With r2SCAN+rVV10, we obtain for a slab model of the orthorhombic Pca21 ZrO2 (100) surface (free-standing, 6 cation layers) (polar axis c, with 2 × (O replaced by NH) on each face per 26 Å² cell) (remark: not checked against measurements; sensitive to the arrangement of H; the k-mesh can miss a band edge) an ionization energy averaged over both surfaces of 5.50 eV, a χ (mean of both faces) of 2.19 eV and a calculated band gap (counting any surface states) of 3.31 eV.
Calculations on a slab model of the orthorhombic Pca21 HfO2 (100) surface (free-standing, 6 cation layers) (polar axis c, at -1.5% biaxial strain, bare) with r2SCAN+rVV10 (remark: the same calculation in HSE06 missed its lab check; the k-mesh can miss a band edge) yield an ionisation potential from the bulk valence band maximum averaged over the two faces of 8.14 eV.
With r2SCAN+rVV10, we obtain for a freestanding Hf0.5Zr0.5O2 membrane with (001) faces and 4 cation layers, derived from the centrosymmetric Pbcn polymorph (indexed on a 5.0 × 5.7 × 5.2 Å cell, Hf and Zr in alternate planes, bare) (remark: the same calculation in HSE06 missed its lab check; the k-mesh can miss a band edge) an ionisation potential from the bulk valence band maximum averaged over the two faces of 7.51 eV.